Simulation summary

Zr4TiCrN6 (C2/m); MACE-MPA-0 (machine-learned potential); polycrystalline shear modulus in the Voigt-Reuss-Hill approximation: 105.5 GPa; isotropic Young's modulus in the Voigt–Reuss–Hill (VRH) scheme: 272.8 GPa; polycrystalline Poisson's ratio ν (Hill average): 0.293; longitudinal acoustic velocity (polycrystalline average): 7.401 km s⁻¹; speed of sound (shear waves, polycrystal): 4.003 km s⁻¹; Debye temperature (elastic): 588.6 K